Task: estimate the r²SCAN result for Co2Zr2HfSc2 (P1).
Answer: atomic volume 19.4 A^3/atom

Q: What does r²SCAN give for a neutral La vacancy in La2Pd4Zn3In (P-4m2) (30-atom cell, from the pure elements)?
A: The defect formation energy is 3.70 eV.

Task: estimate the r²SCAN result for sulfur on the oxygen site (S_{O}) (5-fold site) in Al2BaO4 (P6322) (sublattice concentration 1/24).
Answer: substitution energy E_sub 3.45 eV

Q: What does PBEsol give for SnAgPd2 (C2/m) (remark: doubtful: the average over energy may be far from the value at the Fermi level itself, and can even change the other way)?
A: The density of states within about 0.4 eV of the Fermi energy is 0.459 states/eV per atom.

Q: What does BEEF-vdW give for nickel on the cadmium site (Ni_{Cd}) in wurtzite CdS (sublattice concentration 1/18)?
A: The net spin magnetization integrated over the cell is 1.999 μB and the highest spin moment of any atom is 1.271 μB.

Task: estimate the optPBE-vdW result for Fe4Mo (I4/m) (remark: doubtful: it includes the strain energy of another functional's geometry).
Answer: formation energy per atom 0.03 eV per atom

Task: estimate the PBEsol result for Ga3Ir3TiHf2Ca3 (Imm2) (remark: doubtful).
Answer: relative permittivity εr (electronic contribution, averaged over directions) 23.32 and direction-averaged n(0) 4.830

Q: What does MACE-MPA-0 (machine-learned potential) give for a sheet of SnZrTe2S2 (remark: doubtful: the cell and its end members may not have kept one structure)?
A: The mixing energy relative to isostructural ZrSnTe4 and ZrSnS4 sheets is 44.33 meV atom⁻¹.

Task: estimate the r²SCAN result for the (101) surface of AgCu4Zn5 (P4/mmm) (11.2 Å film).
Answer: density of states within about 0.2 eV of the Fermi energy 0.262 states/eV per atom

Q: What does HLE17 give for bismuth on the sulfur site (Bi_{S}) (site 3 of 9) in a sheet of Zr2Hf3S9Te (sublattice concentration 1/18) (remark: doubtful)?
A: The work function φ is 6.43 eV.

Q: What does HSE06 give for a neutral antimony vacancy defect (Vac_{Sb}) in ZnSr2NSb (P21/m) (30-atom simulation cell)?
A: The computed largest Eg near the Fermi energy is 0.694 eV, the computed E_gap (HOMO-LUMO) is 0.000 eV, the net spin magnetization integrated over the cell is 1 μB and the highest spin moment of any atom is 0.027 μB.

Q: What does BLYP give for the (100) surface of Ba2MgAsSb (Cmc21) (9.5 Å film)?
A: The ionisation energy is 2.75 eV.

Q: What does PBEsol give for Zn4BeS5 (R3m)?
A: The B0 is 82 GPa.

Task: estimate the r2SCAN+SOC result for a (110) slab of TiZr2HfN4 (P4mm) (11.2 Å thick film) (remark: doubtful: it includes the strain energy of another functional's geometry).
Answer: E_surf 1.51 J/m2

Task: estimate the r²SCAN result for a neutral magnesium vacancy defect (Vac_{Mg}) in AuMgRbTe2 (C2/m) (30-atom cell, chemical potentials of the pure elements).
Answer: defect formation energy 2.97 eV

Task: estimate the r2SCAN+rVV10 result for indium on the tin site (In_{Sn}) in SnSrGe (P3m1) (sublattice concentration 1/9) (remark: doubtful).
Answer: substitution energy E_sub -0.08 eV

Q: What does HSEsol give for a neutral palladium vacancy defect (Vac_{Pd}) in PdNb3Ti4 (Pmmm) (32-atom simulation cell)?
A: The density of states within about 0.4 eV of the Fermi energy is 1.157 states/eV per atom.

Task: estimate the r²SCAN result for a sheet of Mn2GeI6 (P-31m) (2 layers) (remark: not the ground state).
Answer: ionisation energy 5.96 eV

Task: estimate the TM result for In2AgSbTe2 (Cmc21) (remark: doubtful: it includes the strain energy of another functional's geometry).
Answer: formation energy per atom -0.05 eV per atom

Task: estimate the PBEsol+DMFT result for cobalt on the copper site (Co_{Cu}) in wurtz-stannite Cu2MgSiSe4 (sublattice concentration 1/8).
Answer: max. long-lived d moment (PM state) 1.936 μB and largest instantaneous d-electron local moment 1.990 μB

Task: estimate the PBEsol result for Y2Sb4O8BrCl (I4/mmm).
Answer: single-crystal elastic constant C33 93.53 GPa, single-crystal elastic constant C44 31.77 GPa, maximum phonon frequency at Γ (simulation cell) 552.8 1/cm, Poisson's ratio (Voigt–Reuss–Hill average) 0.257, longitudinal acoustic velocity (polycrystalline average) 4.918 km/s and polycrystalline transverse sound velocity 2.812 km/s

Q: What does HSE06 give for a (100) slab of IrCs2ClBr5 (I4mm) (14.7 Å thick film)?
A: The computed VBM–CBM gap is 1.01 eV.

Task: estimate the PBEsol result for S substituting for B in AlB2-type TiB2 (P6/mmm) (1 in 16).
Answer: substitution energy E_sub 4.05 eV

Task: estimate the r²SCAN result for Au6Ba2SiGe (P4mm).
Answer: formation energy per atom -0.61 eV per atom